First-principles data

When Ni2GeS4 (Fd-3m) is calculated with HSE (remark: doubtful: the run may have ended in a false, metastable or unconverged electronic or spin state), the electronic DOS in a window of about ±0.4 eV centered on the Fermi energy is 0.566 states/eV per atom.

When Hf2NbVN4 (P-1) (P-1 order with 60% unlike pairs) is calculated with PBEsol+SOC, the electronic DOS in a window of about ±0.4 eV centered on the Fermi energy is 0.264 states/eV per atom.

When rhombohedral As1 Ga4 P6 Sb3 (R3m) is calculated with r2SCAN+D4, the electronic DOS in a window of about ±0.4 eV centered on the Fermi energy is 0.300 states/eV per atom.

When Sn6GePb5 (P3m1) is calculated with SCAN, the electronic DOS in a window of about ±0.4 eV centered on the Fermi energy is 0.245 states/eV per atom.

We ran r2SCAN+D3(BJ) on C24H12Cl4N4O2S8 (P-1) (at 0.5 GPa) and found that its electronic DOS in a window of about ±0.4 eV centered on the Fermi energy is 0.076 states/eV per atom.

We ran r²SCAN on orthorhombic Al2 Pt1 Ru1 (Pmmm) (P4/mmm ordering, 33% unlike pairs) and found that its electronic DOS in a window of about ±0.4 eV centered on the Fermi energy is 0.216 states/eV per atom and its energy per atom referenced to the P4/mmm-ordered phase with 67% unlike pairs is 29.61 meV/atom.

When tetragonal Al3 Co1 Cu8 Ti4 (P4/mmm) is calculated with HSE (remark: doubtful: the cells may be in different spin or electronic states, so their differences needn't come from the stated change), the electronic DOS in a window of about ±0.4 eV centered on the Fermi energy is 0.382 states/eV per atom, the spin polarisation near the Fermi level is 8.97 % and the max. atomic spin moment ms is 2.083 μ_B.

We ran GGA-PBEsol on tetragonal Cu4 Lu1 O8 Y1 (I4̄) and found that its electronic DOS in a window of about ±0.4 eV centered on the Fermi energy is 0.399 states/eV per atom, its spin polarisation near the Fermi level is 25.70 % and its max. atomic spin moment ms is 0.228 μ_B.